Relaxed structures from a DFT study of these cases, among others:
- the reaction HCl(g) → HCl(surface, split or whole) on GaN(0001), with OH on three in four of the top Ga atoms and H2O on the rest, after adsorbing 1.0 HCl per nm²
- the removal of one surface atom as NH3(g) on GaN(0001), with OH on three in four of the top Ga atoms and H2O on the rest, after adsorbing 1.0 HCl per nm²
- the reaction HCl(g) → HCl(surface, split or whole) on GaN(0001), with OH on three in four of the top Ga atoms and H2O on the rest, after adsorbing 1.9 HCl per nm²
- the removal of one surface atom as NH3(g) on GaN(0001), with OH on three in four of the top Ga atoms and H2O on the rest, after adsorbing 1.9 HCl per nm²
- the reaction HCl(g) → HCl(surface, split or whole) on GaN(0001), with OH on three in four of the top Ga atoms and H2O on the rest, after adsorbing 3.8 HCl per nm²
- the removal of one surface atom as GaCl3(g) on GaN(0001), with OH on three in four of the top Ga atoms and H2O on the rest, after adsorbing 3.8 HCl per nm²
- the removal of one surface atom as NH3(g) on GaN(0001), with OH on three in four of the top Ga atoms and H2O on the rest, after adsorbing 3.8 HCl per nm²
- the reaction HCl(g) → HCl(surface, split or whole) on GaN(0001), with OH on three in four of the top Ga atoms and H2O on the rest, after adsorbing 5.7 HCl per nm²

They can include metastable forms and reference structures, such as a clean host or a free molecule. Learned potentials proposed many of the starting structures, and made any amorphous part.

The surface at one coverage (Cl2Ga48H26N48O12), relaxed in r2SCAN+rVV10 with the first 57 atoms held:
136
Lattice="11.0056 0 0 -5.5028 9.5311 0 0 0 31" pbc="T T F"
H 1.828 0.011 2
H -0.904 1.588 2.001
H 1.827 3.166 2.001
H 7.331 3.188 2
H 4.599 4.765 2.001
H 7.33 6.343 2
H 1.828 6.365 2.001
H -0.904 7.942 2.001
H 1.828 9.52 2.001
N 7.339 0.003 3.021
N 4.586 1.588 2.954
N 10.085 1.588 3.021
N 1.836 3.18 3.021
N 7.339 3.174 3.02
N -0.917 4.766 2.954
N 4.582 4.765 3.021
N -3.667 6.357 3.02
N 1.836 6.351 3.021
N -0.921 7.942 3.021
N 4.586 7.943 2.954
N -3.667 9.528 3.02
Ga 3.708 0.068 3.604
Ga 0.917 1.588 3.64
Ga 6.341 1.589 3.604
Ga 3.708 3.109 3.604
Ga -1.795 3.245 3.604
Ga 0.839 4.766 3.604
Ga 6.42 4.765 3.64
Ga -1.795 6.286 3.604
Ga 3.708 6.422 3.604
Ga 0.917 7.943 3.641
Ga 6.342 7.943 3.604
Ga 3.708 9.463 3.603
N 3.668 0 5.56
N 9.171 0 5.56
N 0.917 1.589 5.56
N 6.42 1.589 5.56
N -1.834 3.177 5.56
N 3.668 3.177 5.56
N 0.917 4.766 5.56
N 6.42 4.766 5.56
N -1.834 6.354 5.56
N 3.668 6.354 5.56
N -4.586 7.943 5.56
N 0.917 7.943 5.56
Ga 1.834 0 6.198
Ga 7.337 0 6.198
Ga -0.917 1.589 6.198
Ga 4.586 1.589 6.198
Ga 1.834 3.177 6.198
Ga 7.337 3.177 6.198
Ga -0.917 4.766 6.198
Ga 4.586 4.766 6.198
Ga -3.669 6.354 6.198
Ga 1.834 6.354 6.198
Ga -0.917 7.943 6.198
Ga 4.586 7.943 6.198
N 1.824 0.004 8.133
N -0.914 1.592 8.131
N 1.843 3.184 8.139
N 7.338 3.168 8.145
N -0.921 4.76 8.129
N 4.596 4.757 8.148
N 1.837 6.359 8.139
N -0.911 7.943 8.144
N 4.59 7.945 8.142
N 1.826 9.526 8.146
N 4.58 1.591 8.15
N 7.33 6.356 8.151
Ga 9.173 0.009 8.775
Ga 0.916 1.603 8.785
Ga 6.412 1.584 8.8
Ga -1.827 3.176 8.798
Ga 3.668 3.178 8.82
Ga 0.907 4.767 8.777
Ga 6.434 4.76 8.783
Ga -1.834 6.352 8.792
Ga 3.679 6.351 8.776
Ga -4.584 7.946 8.783
Ga 0.914 7.936 8.786
Ga -1.843 9.524 8.755
O -1.809 6.315 10.612
N 3.595 0.043 10.685
N 9.171 0.019 10.701
N 0.913 1.633 10.705
N -1.813 3.185 10.743
N 6.407 4.657 10.729
N 0.89 4.779 10.71
N 3.69 6.347 10.713
N -4.634 8.041 10.747
N 6.404 1.569 10.756
N 3.67 3.173 10.788
N 1.019 7.923 10.756
H -1.552 8.685 11.04
H 6.969 5.434 11.08
H -4.059 7.279 11.111
H 0.064 7.83 11.105
Ga -0.967 4.849 11.324
Ga 1.866 6.292 11.346
Ga 7.369 0.027 11.381
Ga 1.796 0.086 11.409
Ga -0.9 1.599 11.411
Ga 4.58 1.56 11.409
Ga 7.386 3.116 11.403
Ga 1.808 3.196 11.394
Ga 4.592 4.769 11.411
Ga 4.535 7.964 11.37
O 1.955 0.179 13.226
O 4.563 1.249 13.222
O -0.673 1.38 13.194
O 7.437 2.977 13.229
O 1.745 3.425 13.223
O 4.679 5.015 13.218
O 1.993 6.057 13.219
O 4.269 7.969 13.203
O 2.1 9.497 13.219
H 1.759 5.088 13.378
H 1.207 0.752 13.476
H 3.682 0.878 13.451
Cl -1.149 5.085 13.496
H 0.92 3.058 13.577
H 8.276 3.297 13.591
H 6.964 0.494 13.719
Ga 3.717 6.371 13.959
H 5.013 3.991 14.088
Ga 9.424 0.13 14.158
H 4.932 2.345 14.185
H 6.315 3.087 14.261
O 5.372 3.153 14.652
H -4.714 8.81 14.912
N 5.436 9.025 15.422
O 3.85 6.659 15.72
Cl 8.294 0.909 15.904
H 5.083 8.178 15.877
H 0.13 0.185 16.137
H 3.332 6.092 16.294

The surface at one coverage (Cl4Ga48H28N48O12), relaxed in r2SCAN+rVV10 with the first 57 atoms held:
140
Lattice="11.0056 0 0 -5.5028 9.5311 0 0 0 31" pbc="T T F"
H 1.828 0.011 2
H -0.904 1.588 2.001
H 1.827 3.166 2.001
H 7.331 3.188 2
H 4.599 4.765 2.001
H 7.33 6.343 2
H 1.828 6.365 2.001
H -0.904 7.942 2.001
H 1.828 9.52 2.001
N 7.339 0.003 3.021
N 4.586 1.588 2.954
N 10.085 1.588 3.021
N 1.836 3.18 3.021
N 7.339 3.174 3.02
N -0.917 4.766 2.954
N 4.582 4.765 3.021
N -3.667 6.357 3.02
N 1.836 6.351 3.021
N -0.921 7.942 3.021
N 4.586 7.943 2.954
N -3.667 9.528 3.02
Ga 3.708 0.068 3.604
Ga 0.917 1.588 3.64
Ga 6.341 1.589 3.604
Ga 3.708 3.109 3.604
Ga -1.795 3.245 3.604
Ga 0.839 4.766 3.604
Ga 6.42 4.765 3.64
Ga -1.795 6.286 3.604
Ga 3.708 6.422 3.604
Ga 0.917 7.943 3.641
Ga 6.342 7.943 3.604
Ga 3.708 9.463 3.603
N 3.668 0 5.56
N 9.171 0 5.56
N 0.917 1.589 5.56
N 6.42 1.589 5.56
N -1.834 3.177 5.56
N 3.668 3.177 5.56
N 0.917 4.766 5.56
N 6.42 4.766 5.56
N -1.834 6.354 5.56
N 3.668 6.354 5.56
N -4.586 7.943 5.56
N 0.917 7.943 5.56
Ga 1.834 0 6.198
Ga 7.337 0 6.198
Ga -0.917 1.589 6.198
Ga 4.586 1.589 6.198
Ga 1.834 3.177 6.198
Ga 7.337 3.177 6.198
Ga -0.917 4.766 6.198
Ga 4.586 4.766 6.198
Ga -3.669 6.354 6.198
Ga 1.834 6.354 6.198
Ga -0.917 7.943 6.198
Ga 4.586 7.943 6.198
N 1.827 0.009 8.132
N 7.335 0.007 8.13
N -0.906 1.595 8.142
N -0.918 4.763 8.148
N 4.591 4.76 8.147
N 1.831 6.358 8.127
N -0.922 7.939 8.133
N 4.58 7.938 8.124
N 4.583 1.59 8.152
N 1.839 3.173 8.155
N 7.336 3.18 8.151
N -3.664 6.345 8.152
Ga 6.417 7.942 8.743
Ga 9.176 0.002 8.765
Ga 0.919 1.587 8.817
Ga 6.417 1.586 8.793
Ga -1.831 3.173 8.806
Ga 3.673 3.176 8.809
Ga 0.921 4.774 8.785
Ga 6.421 4.768 8.795
Ga -1.831 6.353 8.795
Ga 3.662 6.354 8.779
Ga 0.915 7.947 8.771
Ga -1.844 9.524 8.789
N 6.348 8.042 10.648
N 9.172 0.01 10.687
N 6.35 4.652 10.742
N 0.944 4.778 10.722
N -1.684 6.35 10.736
N 3.655 6.351 10.707
N 0.933 7.961 10.688
N -1.852 9.518 10.712
N 0.928 1.596 10.781
N 6.414 1.567 10.752
N 3.672 3.17 10.789
N 9.176 3.16 10.755
H 6.783 7.245 11.106
H 6.805 5.422 11.236
Ga 1.833 3.191 11.348
H -2.562 6.347 11.256
Ga 4.543 7.956 11.349
Ga 1.851 9.517 11.307
Ga 1.846 0.001 11.422
Ga 4.574 1.555 11.383
Ga 10.098 1.559 11.422
Ga 7.354 3.119 11.407
Ga -0.871 4.722 11.4
Ga 4.528 4.777 11.404
Ga 1.826 6.381 11.375
Ga -0.867 7.992 11.409
O -3.548 6.391 12.896
O 1.68 6.831 13.146
O -3.897 9.019 13.146
O 9.835 1.246 13.196
O 4.39 1.41 13.198
O 1.659 3.516 13.206
O -0.592 4.632 13.21
O 4.475 5.179 13.232
H -3.528 7.319 13.236
O 4.593 7.683 13.162
O -0.855 8.267 13.198
O 2.104 9.396 13.207
H 4.574 6.224 13.272
H 8.492 0.289 13.442
H 0.744 3.987 13.36
H 2.097 8.409 13.42
H 4.514 0.463 13.455
H 5.374 8.147 13.515
Cl 7.287 3.222 13.58
H -0.201 7.694 13.623
H -1.318 4.246 13.717
H 7.231 5.826 13.651
H -0.454 1.37 13.839
H 1.987 6.221 13.835
H 1.808 0.123 13.864
H 1.685 2.776 13.932
H 4.415 2.239 14.275
Ga 4.413 4.697 15.053
O 4.266 2.839 15.158
Cl 1.478 1.619 15.313
H 3.376 2.537 15.476
Cl 2.579 5.475 15.88
Cl 6.188 5.545 15.909

The surface at one coverage (Cl4Ga48H28N48O12), relaxed in r2SCAN+rVV10 with the first 57 atoms held:
140
Lattice="11.0056 0 0 -5.5028 9.5311 0 0 0 31" pbc="T T F"
H 1.828 0.011 2
H -0.904 1.588 2.001
H 1.827 3.166 2.001
H 7.331 3.188 2
H 4.599 4.765 2.001
H 7.33 6.343 2
H 1.828 6.365 2.001
H -0.904 7.942 2.001
H 1.828 9.52 2.001
N 7.339 0.003 3.021
N 4.586 1.588 2.954
N 10.085 1.588 3.021
N 1.836 3.18 3.021
N 7.339 3.174 3.02
N -0.917 4.766 2.954
N 4.582 4.765 3.021
N -3.667 6.357 3.02
N 1.836 6.351 3.021
N -0.921 7.942 3.021
N 4.586 7.943 2.954
N -3.667 9.528 3.02
Ga 3.708 0.068 3.604
Ga 0.917 1.588 3.64
Ga 6.341 1.589 3.604
Ga 3.708 3.109 3.604
Ga -1.795 3.245 3.604
Ga 0.839 4.766 3.604
Ga 6.42 4.765 3.64
Ga -1.795 6.286 3.604
Ga 3.708 6.422 3.604
Ga 0.917 7.943 3.641
Ga 6.342 7.943 3.604
Ga 3.708 9.463 3.603
N 3.668 0 5.56
N 9.171 0 5.56
N 0.917 1.589 5.56
N 6.42 1.589 5.56
N -1.834 3.177 5.56
N 3.668 3.177 5.56
N 0.917 4.766 5.56
N 6.42 4.766 5.56
N -1.834 6.354 5.56
N 3.668 6.354 5.56
N -4.586 7.943 5.56
N 0.917 7.943 5.56
Ga 1.834 0 6.198
Ga 7.337 0 6.198
Ga -0.917 1.589 6.198
Ga 4.586 1.589 6.198
Ga 1.834 3.177 6.198
Ga 7.337 3.177 6.198
Ga -0.917 4.766 6.198
Ga 4.586 4.766 6.198
Ga -3.669 6.354 6.198
Ga 1.834 6.354 6.198
Ga -0.917 7.943 6.198
Ga 4.586 7.943 6.198
N 1.84 0.014 8.135
N 4.578 1.589 8.141
N 10.091 1.581 8.145
N 7.341 3.175 8.143
N -0.909 4.76 8.138
N 4.596 4.758 8.141
N 1.835 6.357 8.133
N 7.331 6.351 8.139
N 4.587 7.945 8.138
N 1.834 9.523 8.14
N 1.83 3.184 8.151
N -0.93 7.946 8.15
Ga -4.575 7.949 8.748
Ga 3.669 0.004 8.804
Ga 0.918 1.593 8.799
Ga 6.408 1.581 8.777
Ga -1.825 3.176 8.787
Ga 3.666 3.175 8.799
Ga 0.917 4.781 8.807
Ga 6.431 4.766 8.778
Ga -1.84 6.346 8.799
Ga 3.671 6.35 8.772
Ga 0.9 7.935 8.768
Ga 3.668 9.526 8.792
O -1.875 6.238 10.617
N 3.61 0.125 10.748
N 0.902 1.619 10.745
N 6.406 1.57 10.707
N -1.815 3.167 10.74
N 3.66 3.197 10.744
N 6.401 4.67 10.741
N 3.685 6.346 10.7
N 0.988 7.938 10.693
N -4.606 8.044 10.673
N 0.907 4.813 10.767
N 3.673 9.515 10.756
H -4.026 7.292 11.047
H 6.978 5.443 11.075
H 0.051 7.872 11.097
H -1.51 8.811 11.182
Ga 7.33 0.011 11.345
Ga 7.368 3.102 11.347
Ga -0.958 4.825 11.322
Ga 1.794 0.063 11.436
Ga 10.087 1.583 11.389
Ga 1.821 3.212 11.372
Ga 4.569 4.777 11.354
Ga 1.867 6.369 11.438
Ga 4.59 7.913 11.353
Ga 4.601 1.646 11.47
O -1.185 8.04 13.108
O 7.202 0.038 13.203
O 7.284 2.818 13.165
O 1.806 3.144 13.207
O 4.468 4.852 13.23
O 2.063 6.81 13.184
H -1.198 7.078 13.245
O 4.776 7.524 13.153
H -2.127 8.322 13.229
O -3.695 9.053 13.177
O 4.72 1.869 13.271
H 1.007 2.678 13.509
Cl -1.175 4.94 13.525
H 1.733 8.625 13.491
Cl -0.822 1.428 13.586
H 4.467 3.947 13.601
H 5.489 8.018 13.595
H 7.968 3.232 13.71
H 1.968 0.194 13.871
Ga 3.523 6.3 14.145
Ga 6.24 1.405 14.213
H 2.165 4.116 14.307
H 3.447 1.577 14.393
H -0.408 8.684 14.678
O 2.886 1.175 15.105
O 2.567 4.69 15.052
N -0.07 9.409 15.323
H 2.463 1.919 15.543
H 1.846 5.021 15.599
H 4.618 0.243 15.817
Cl 6.9 2.448 16.032
H 0.591 9.03 15.992
Cl 3.854 7.238 16.065

The surface at one coverage (Cl4Ga48H28N48O12), relaxed in r2SCAN+rVV10 with the first 57 atoms held:
140
Lattice="11.0056 0 0 -5.5028 9.5311 0 0 0 31" pbc="T T F"
H 1.828 0.011 2
H -0.904 1.588 2.001
H 1.827 3.166 2.001
H 7.331 3.188 2
H 4.599 4.765 2.001
H 7.33 6.343 2
H 1.828 6.365 2.001
H -0.904 7.942 2.001
H 1.828 9.52 2.001
N 7.339 0.003 3.021
N 4.586 1.588 2.954
N 10.085 1.588 3.021
N 1.836 3.18 3.021
N 7.339 3.174 3.02
N -0.917 4.766 2.954
N 4.582 4.765 3.021
N -3.667 6.357 3.02
N 1.836 6.351 3.021
N -0.921 7.942 3.021
N 4.586 7.943 2.954
N -3.667 9.528 3.02
Ga 3.708 0.068 3.604
Ga 0.917 1.588 3.64
Ga 6.341 1.589 3.604
Ga 3.708 3.109 3.604
Ga -1.795 3.245 3.604
Ga 0.839 4.766 3.604
Ga 6.42 4.765 3.64
Ga -1.795 6.286 3.604
Ga 3.708 6.422 3.604
Ga 0.917 7.943 3.641
Ga 6.342 7.943 3.604
Ga 3.708 9.463 3.603
N 3.668 0 5.56
N 9.171 0 5.56
N 0.917 1.589 5.56
N 6.42 1.589 5.56
N -1.834 3.177 5.56
N 3.668 3.177 5.56
N 0.917 4.766 5.56
N 6.42 4.766 5.56
N -1.834 6.354 5.56
N 3.668 6.354 5.56
N -4.586 7.943 5.56
N 0.917 7.943 5.56
Ga 1.834 0 6.198
Ga 7.337 0 6.198
Ga -0.917 1.589 6.198
Ga 4.586 1.589 6.198
Ga 1.834 3.177 6.198
Ga 7.337 3.177 6.198
Ga -0.917 4.766 6.198
Ga 4.586 4.766 6.198
Ga -3.669 6.354 6.198
Ga 1.834 6.354 6.198
Ga -0.917 7.943 6.198
Ga 4.586 7.943 6.198
N 1.833 0.013 8.142
N -0.908 1.582 8.139
N 4.575 1.588 8.144
N 1.831 3.181 8.149
N 7.341 3.179 8.134
N -0.91 4.756 8.134
N 4.595 4.769 8.128
N -3.671 6.361 8.139
N 4.589 7.943 8.145
N 1.826 9.521 8.13
N 1.829 6.351 8.153
N -0.918 7.941 8.155
Ga 9.161 0.003 8.774
Ga 0.92 1.598 8.817
Ga 6.417 1.584 8.757
Ga -1.823 3.173 8.786
Ga 3.67 3.194 8.789
Ga 0.905 4.759 8.819
Ga 6.427 4.774 8.766
Ga -1.835 6.34 8.803
Ga 3.674 6.346 8.779
Ga -4.574 7.949 8.767
Ga 0.908 7.942 8.791
Ga -1.839 9.522 8.786
O -1.861 6.247 10.614
N 3.607 0.089 10.74
N 6.417 1.577 10.687
N -1.82 3.155 10.724
N 3.686 3.221 10.718
N 6.397 4.688 10.701
N 3.688 6.342 10.723
N 1.026 7.95 10.745
N -4.614 8.051 10.718
N 3.643 9.53 10.706
N 0.912 1.622 10.768
N 0.888 4.766 10.789
H 6.992 5.442 11.048
H -4.054 7.284 11.093
H 0.099 7.847 11.168
H -1.501 8.777 11.167
Ga 4.606 1.641 11.318
Ga 7.364 3.131 11.31
Ga 1.863 6.314 11.349
Ga 4.555 7.954 11.302
Ga 7.336 0.046 11.415
Ga 10.082 1.574 11.382
Ga 1.862 3.196 11.435
Ga -0.998 4.819 11.369
Ga 1.807 0.073 11.468
Ga 4.602 4.775 11.45
O 4.801 1.823 13.146
O 9.905 1.128 13.158
O 2.342 3.067 13.183
O 7.273 3.2 13.159
O -1.358 4.684 13.172
O 2.047 6.357 13.221
O 4.442 7.93 13.174
O 7.361 0.439 13.259
O 4.698 5.066 13.253
H 8.314 0.693 13.422
H 3.967 2.242 13.472
H 8.054 3.678 13.508
H -1.279 5.589 13.534
Cl -0.577 7.62 13.471
H 4.544 8.835 13.543
H 1.247 6.813 13.606
Cl -3.626 9.349 13.615
H -0.664 1.732 13.802
H 1.635 2.978 13.844
Ga 3.746 6.387 14.02
Ga 6.403 1.871 14.326
H -0.501 3.726 14.259
H 5.101 4.08 14.373
O 0.01 3.029 14.744
H -0.312 9.218 14.89
O 5.327 3.421 15.127
N 5.429 0.507 15.468
H -0.481 2.873 15.56
H 4.566 0.893 15.838
H 5.83 3.903 15.793
Cl 8.03 2.132 15.922
Cl 3.699 6.574 16.134
H 6.008 0.207 16.246

The surface at one coverage (Cl6Ga48H30N48O12), relaxed in r2SCAN+rVV10 with the first 57 atoms held:
144
Lattice="11.0056 0 0 -5.5028 9.5311 0 0 0 31" pbc="T T F"
H 1.828 0.011 2
H -0.904 1.588 2.001
H 1.827 3.166 2.001
H 7.331 3.188 2
H 4.599 4.765 2.001
H 7.33 6.343 2
H 1.828 6.365 2.001
H -0.904 7.942 2.001
H 1.828 9.52 2.001
N 7.339 0.003 3.021
N 4.586 1.588 2.954
N 10.085 1.588 3.021
N 1.836 3.18 3.021
N 7.339 3.174 3.02
N -0.917 4.766 2.954
N 4.582 4.765 3.021
N -3.667 6.357 3.02
N 1.836 6.351 3.021
N -0.921 7.942 3.021
N 4.586 7.943 2.954
N -3.667 9.528 3.02
Ga 3.708 0.068 3.604
Ga 0.917 1.588 3.64
Ga 6.341 1.589 3.604
Ga 3.708 3.109 3.604
Ga -1.795 3.245 3.604
Ga 0.839 4.766 3.604
Ga 6.42 4.765 3.64
Ga -1.795 6.286 3.604
Ga 3.708 6.422 3.604
Ga 0.917 7.943 3.641
Ga 6.342 7.943 3.604
Ga 3.708 9.463 3.603
N 3.668 0 5.56
N 9.171 0 5.56
N 0.917 1.589 5.56
N 6.42 1.589 5.56
N -1.834 3.177 5.56
N 3.668 3.177 5.56
N 0.917 4.766 5.56
N 6.42 4.766 5.56
N -1.834 6.354 5.56
N 3.668 6.354 5.56
N -4.586 7.943 5.56
N 0.917 7.943 5.56
Ga 1.834 0 6.198
Ga 7.337 0 6.198
Ga -0.917 1.589 6.198
Ga 4.586 1.589 6.198
Ga 1.834 3.177 6.198
Ga 7.337 3.177 6.198
Ga -0.917 4.766 6.198
Ga 4.586 4.766 6.198
Ga -3.669 6.354 6.198
Ga 1.834 6.354 6.198
Ga -0.917 7.943 6.198
Ga 4.586 7.943 6.198
N 1.83 0.019 8.134
N 4.588 1.584 8.145
N 1.837 3.179 8.147
N 7.339 3.178 8.143
N -0.914 4.757 8.133
N 4.589 4.762 8.139
N 1.832 6.36 8.132
N 7.331 6.356 8.134
N -0.927 7.938 8.147
N 4.587 7.949 8.143
N 1.841 9.522 8.144
N 10.087 1.58 8.157
Ga 0.915 1.601 8.806
Ga 6.426 1.578 8.781
Ga -1.829 3.179 8.794
Ga 3.672 3.173 8.79
Ga 0.915 4.775 8.788
Ga 6.425 4.773 8.765
Ga -1.842 6.343 8.8
Ga 3.667 6.358 8.771
Ga -4.575 7.95 8.751
Ga 0.901 7.939 8.782
Ga -1.84 9.522 8.782
Ga 3.669 9.522 8.819
O -1.909 6.215 10.613
N 3.589 0.112 10.706
N 6.436 1.567 10.724
N 3.68 3.189 10.744
N 6.383 4.694 10.716
N 0.903 4.792 10.728
N 3.678 6.354 10.702
N 1.017 7.942 10.698
N -4.591 8.039 10.68
N 0.902 1.642 10.764
N -1.829 3.173 10.75
N 3.691 9.506 10.8
H -3.991 7.292 11.038
H 6.979 5.454 11.052
H 0.109 7.916 11.187
H -1.511 8.845 11.233
Ga -0.957 4.833 11.327
Ga 1.807 0.07 11.414
Ga -0.92 1.6 11.398
Ga 4.604 1.603 11.365
Ga 7.355 3.14 11.359
Ga 1.834 3.224 11.377
Ga 4.567 4.788 11.35
Ga 1.849 6.342 11.396
Ga 4.611 7.886 11.387
Ga 1.84 9.525 11.411
O -0.897 8.277 12.774
H -1.128 7.375 13.028
O 4.664 1.444 13.216
O 2.019 3.429 13.218
O 4.383 4.757 13.221
O 1.913 6.354 13.208
O 4.921 7.496 13.19
O -3.865 9.394 13.229
O 1.623 9.387 13.262
H 3.483 4.367 13.394
Cl 7.208 3.235 13.524
H 1.331 4.045 13.522
Cl -0.931 5.02 13.51
H 2.422 7.102 13.547
H 5.671 8.062 13.469
H 1.031 0.539 13.573
Cl 10.067 1.477 13.609
H 5.216 2.155 13.586
H 7.691 0.463 13.765
Ga -0.224 9.281 14.221
H -2.724 9.243 14.399
Ga 4.953 5.947 14.597
H 2.504 2.722 14.681
H 0.681 6.894 14.656
Cl 7.043 6.363 14.98
O -2.037 9.329 15.121
N 0.261 7.594 15.276
H 3.334 0.703 15.472
O 2.866 2.512 15.58
H 5.764 3.675 15.746
H -0.58 7.209 15.695
H 4.214 3.636 15.803
O 4.987 4.25 15.828
Cl 6.121 1.085 15.9
Cl 3.483 6.869 15.904
H 0.923 7.802 16.017
H 2.151 2.692 16.199

The surface at one coverage (Cl6Ga48H30N48O12), relaxed in r2SCAN+rVV10 with the first 57 atoms held:
144
Lattice="11.0056 0 0 -5.5028 9.5311 0 0 0 31" pbc="T T F"
H 1.828 0.011 2
H -0.904 1.588 2.001
H 1.827 3.166 2.001
H 7.331 3.188 2
H 4.599 4.765 2.001
H 7.33 6.343 2
H 1.828 6.365 2.001
H -0.904 7.942 2.001
H 1.828 9.52 2.001
N 7.339 0.003 3.021
N 4.586 1.588 2.954
N 10.085 1.588 3.021
N 1.836 3.18 3.021
N 7.339 3.174 3.02
N -0.917 4.766 2.954
N 4.582 4.765 3.021
N -3.667 6.357 3.02
N 1.836 6.351 3.021
N -0.921 7.942 3.021
N 4.586 7.943 2.954
N -3.667 9.528 3.02
Ga 3.708 0.068 3.604
Ga 0.917 1.588 3.64
Ga 6.341 1.589 3.604
Ga 3.708 3.109 3.604
Ga -1.795 3.245 3.604
Ga 0.839 4.766 3.604
Ga 6.42 4.765 3.64
Ga -1.795 6.286 3.604
Ga 3.708 6.422 3.604
Ga 0.917 7.943 3.641
Ga 6.342 7.943 3.604
Ga 3.708 9.463 3.603
N 3.668 0 5.56
N 9.171 0 5.56
N 0.917 1.589 5.56
N 6.42 1.589 5.56
N -1.834 3.177 5.56
N 3.668 3.177 5.56
N 0.917 4.766 5.56
N 6.42 4.766 5.56
N -1.834 6.354 5.56
N 3.668 6.354 5.56
N -4.586 7.943 5.56
N 0.917 7.943 5.56
Ga 1.834 0 6.198
Ga 7.337 0 6.198
Ga -0.917 1.589 6.198
Ga 4.586 1.589 6.198
Ga 1.834 3.177 6.198
Ga 7.337 3.177 6.198
Ga -0.917 4.766 6.198
Ga 4.586 4.766 6.198
Ga -3.669 6.354 6.198
Ga 1.834 6.354 6.198
Ga -0.917 7.943 6.198
Ga 4.586 7.943 6.198
N 1.832 0.014 8.131
N 4.583 1.586 8.145
N 1.832 3.183 8.144
N 7.34 3.172 8.141
N -0.915 4.755 8.136
N 4.595 4.761 8.135
N 1.83 6.362 8.142
N 7.335 6.353 8.136
N -0.921 7.941 8.149
N 4.585 7.951 8.136
N 1.834 9.523 8.144
N -0.914 1.584 8.152
Ga -4.579 7.945 8.748
Ga 9.169 -0.001 8.806
Ga 0.921 1.598 8.806
Ga 6.42 1.581 8.783
Ga -1.83 3.175 8.802
Ga 3.665 3.179 8.79
Ga 0.911 4.772 8.797
Ga 6.432 4.766 8.769
Ga -1.837 6.344 8.799
Ga 3.676 6.355 8.762
Ga 0.903 7.945 8.791
Ga -1.841 9.524 8.777
O -1.853 6.255 10.615
N 3.597 0.09 10.714
N 6.42 1.57 10.725
N 3.664 3.19 10.734
N 6.396 4.674 10.713
N 0.9 4.795 10.75
N 3.693 6.35 10.691
N -4.616 8.033 10.672
N 1.002 7.952 10.74
N 0.917 1.627 10.752
N -1.831 3.172 10.759
N 3.672 9.522 10.765
H -4.028 7.288 11.05
H 6.965 5.447 11.062
H 0.067 7.872 11.149
H -1.518 8.778 11.148
Ga -0.964 4.83 11.341
Ga 1.88 6.335 11.346
Ga 7.35 0.027 11.425
Ga 1.785 0.053 11.426
Ga -0.907 1.594 11.411
Ga 4.595 1.614 11.353
Ga 7.354 3.123 11.375
Ga 1.82 3.214 11.418
Ga 4.572 4.773 11.358
Ga 4.585 7.92 11.367
O 2.238 6.616 13.136
O 4.777 1.586 13.187
O 7.095 3.091 13.217
O 1.909 3.414 13.217
O 4.518 4.983 13.18
O 4.737 7.745 13.204
O -1.08 8.073 13.195
O -3.653 9.029 13.155
O 7.248 0.254 13.268
H -2.004 8.41 13.291
H -1.185 7.118 13.351
Cl -1.167 4.985 13.527
H 5.574 8.132 13.532
Cl -0.768 1.491 13.563
H 3.956 1.555 13.738
H 7.821 3.496 13.721
H 4.839 4.237 13.723
H 1.535 6.999 13.676
H 1.679 2.644 13.766
H 2.42 9.33 13.806
H 1.901 0.163 13.875
Ga 6.355 1.653 14.433
H 2.391 4.351 14.409
Ga 3.893 6.425 14.418
H -0.306 8.964 14.798
O 5.113 3.14 15.231
O 2.803 4.874 15.172
Cl 2.602 1.447 15.402
N 5.487 0.152 15.469
H 4.209 2.864 15.514
Cl 5.694 6.146 15.726
Cl 2.768 7.926 15.705
H 5.444 3.863 15.8
H 2.105 5.141 15.781
Cl 7.899 2.133 15.942
H 4.642 0.45 15.961
H 0.652 9.281 16.121
